Formula; System; Functional; Remark; Result
amorphous SiO₂ surface with Si-CH₃ species at an areal density of 4.1 nm⁻²; "O atom (in C7H6O; bonded to C, and to Si of the surface) of reacted benzaldehyde (turned into C8H9O (with CH3 from the slab, on Si)), areal coverage of 0.69 per square nanometer"; PBEsol ΔSCF on r²SCAN+rVV10 geometries; "its lab check passed, but had no case like this; one small patch, and a learned potential made the glass; other products may be lower"; "O 1s core-electron binding energy (CEBE) from the adsorbate-free substrate's vacuum level on a scale anchored to one measured line 536.89 eV; O 1s core-level shift with respect to the substrate line -0.42 eV"
amorphous Al₂O₃ with 7.2 OH groups/nm²; "surface O atom (bonded to 3 Al; accepting an H bond from O; 2.9 Å below the adsorbate-free surface's top heavy atom) beside intact adsorbed Si2Cl6, areal coverage of 0.90 per square nanometer"; r²SCAN ΔSCF on r²SCAN+rVV10 geometries; "its lab check passed, but had no case like this; one small patch, and a learned potential made the glass; the surface is metastable, as it has a lower form; a bond of the surface opens"; "O 1s core-electron binding energy (CEBE) from the adsorbate-free substrate's vacuum level on a scale anchored to one measured line 535.99 eV; O 1s core-level shift with respect to the substrate line -0.04 eV; initial-state part of BE(O 1s) − BE(substrate O 1s) -0.08 eV; O 1s XPS shift due to final-state effects, measured from the substrate's own peak 0.04 eV"
hydroxylated monoclinic HfO₂(1̄11) surface (2.3 terminal OH/nm², 2.3 bridging OH/nm²); "O atom (in C2F3O2; bonded to C, and to Hf of the surface; one of 2 alike) of reacted CF3COOH (split into C2F3O2 (on Hf) and H (on O)), areal coverage of 0.76 per square nanometer"; PBEsol ΔSCF on r²SCAN+rVV10 geometries; "its lab check passed, but had no case like this; other products may be lower"; "O 1s core-electron binding energy (CEBE) from the adsorbate-free substrate's vacuum level on a scale anchored to one measured line 537.66 eV; O 1s core-level shift with respect to the substrate line 2.31 eV"